First-principles data

YZnGa (P6₃mc), at 8 GPa; DFT (LDA); density of states within about 0.2 eV of the Fermi level 0.149 states/eV per atom
SmIr₂Ge₂ (I4/mmm); PBEsol+SOC; density of states within about 0.2 eV of the Fermi level 1.868 states/eV per atom; largest spin moment on one atom 5.348 μB; largest orbital moment on one atom, in size 1.742 μB
FrRhF6 (R-3); BEEF-vdW; density of states within about 0.2 eV of the Fermi level 0.961 states/eV per atom; spin polarisation near the Fermi level -100 %; largest spin moment on one atom 1.179 μB
Cd₄LaY (F4̄3m), on the lattice of Mg4LaY; DFT-PBEsol; density of states within about 0.2 eV of the Fermi level 0.992 states/eV per atom
TiAg₃ (P6₃/mmc), +1% biaxial strain in the (0001) plane; DFT-PBEsol; density of states within about 0.2 eV of the Fermi level 1.046 states/eV per atom; spin polarisation near the Fermi level 22.17 %; largest spin moment on one atom 0.683 μB; energy relative to the unstrained cell 2.065 meV/atom; mean in-plane stress, positive in tension 1.998 GPa
ordered Sn₀.₄Ge₀.₆ (R3m); DFT (LDA); density of states within about 0.2 eV of the Fermi level 0.054 states/eV per atom
ordered Ta₁.₅Nb₂.₅Pt (Amm2), +1.2% shear strain between [010] and [100]; DFT-r2SCAN; density of states within about 0.2 eV of the Fermi level 1.045 states/eV per atom; energy relative to the unstrained cell 0.433 meV/atom; shear stress 0.671 GPa
Pt₄AgTiCu₄ (Pmmm), at 20 GPa; r2SCAN+rVV10; density of states within about 0.2 eV of the Fermi level 0.451 states/eV per atom
Zr₂N (R3̄m); DFT-PBEsol; density of states within about 0.2 eV of the Fermi level 0.680 states/eV per atom; mean Fermi velocity 4.012 10⁵ m/s; Drude plasma energy (mean over directions) 4.632 eV; Drude plasma energy (in the basal plane) 4.550 eV; Drude plasma energy (along c) 4.792 eV; resistivity times mean free path, ρλ (mean over directions) 10.41 10⁻¹⁶ Ω m²
V₂Zn₅Fe (C222), on the lattice of V2AlZn5; HSE12s; density of states within about 0.2 eV of the Fermi level 0.226 states/eV per atom; spin polarisation near the Fermi level -77.43 %; largest spin moment on one atom 3.589 μB
Ti2SiPTe2 (P-4m2), on the lattice of Hf2SiPTe2; r2SCAN+D3(BJ); density of states within about 0.2 eV of the Fermi level 0.311 states/eV per atom
TiZr₂V (F4̄3m); DFT-r2SCAN (remark: doubtful); density of states within about 0.2 eV of the Fermi level 0.779 states/eV per atom; mean Fermi velocity 3.276 10⁵ m/s; spin polarisation near the Fermi level -43.27 %; largest spin moment on one atom 2.717 μB; Drude plasma energy (mean over directions) 3.584 eV; resistivity times mean free path, ρλ (mean over directions) 15.14 10⁻¹⁶ Ω m²
Zn₉Li (P4/mmm); DFT-PBEsol; density of states within about 0.2 eV of the Fermi level 0.301 states/eV per atom
LaAuAl (C2/m); AM05; density of states within about 0.2 eV of the Fermi level 0.615 states/eV per atom
YLa (P3̄m1); WC (remark: doubtful); density of states within about 0.2 eV of the Fermi level 1.979 states/eV per atom; mean Fermi velocity 1.933 10⁵ m/s
ordered Ti₀.₂₅Zr₀.₇₅ (Pm3̄m); vdW-DF3-opt1; density of states within about 0.2 eV of the Fermi level 1.538 states/eV per atom; mean Fermi velocity 4.034 10⁵ m/s